Formula	Symmetry	System	Theory	avg. NN distance r$_{NN}$ [Å]	Extent of the slab's atomic coordinates along the surface normal [Å]	Minimum distance between any two atoms [Å]
ordered Hf$_{0.5}$Zr$_{0.5}$	P-6m2	(11-20) surface plane, slab thickness = 6.3 Å	PBEsol	2.979	4.470	2.979